Simulation summary

formula, symmetry, case, method, "refractive index at 589 nm, if that lies below the direct gap", "birefringence at 589 nm, if that lies below the direct gap"
Ca1 S4 Si1 Sn1, Pnma, "gap: HSE06, wavelength: 589, thickness: 500", "r2SCAN with independent particles and HSE06's gap, at 589 nm", 2.52, 0.043
Cs2HfF6, P-3m1, "gap: HSE06, wavelength: 589, thickness: 500", "r2SCAN with independent particles and HSE06's gap, at 589 nm", 1.52, 0.017
β-indium(I) chloride, -, "gap: HSE06, wavelength: 589, thickness: 500", "r2SCAN+rVV10 with independent particles and HSE06's gap, at 589 nm", 2.47, 0.218
Ba2 Br2 O2 Zn1, C2/m, "gap: HSE06, wavelength: 589, thickness: 500", "r2SCAN+rVV10 with independent particles and HSE06's gap, at 589 nm", 1.92, 0.028
MgCl₂ (magnesium dichloride), Pnma, "gap: HSE06, wavelength: 589, thickness: 500", "r2SCAN+rVV10 with independent particles and HSE06's gap, at 589 nm", 1.74, 0.019
CsLuF4, Cmcm, "gap: HSE06, wavelength: 589, thickness: 500", "r2SCAN with independent particles and HSE06's gap, at 589 nm", 1.45, 0.015
CaHF (calcium hydride fluoride), Pnma, "gap: HSE06, wavelength: 589, thickness: 500", "r2SCAN+rVV10 with independent particles and HSE06's gap, at 589 nm", 1.73, 0.014
Br1 Cl4 Ge1, P3̄, "gap: HSE06, wavelength: 589, thickness: 500", "r2SCAN with independent particles and HSE06's gap, at 589 nm", 1.65, 0.107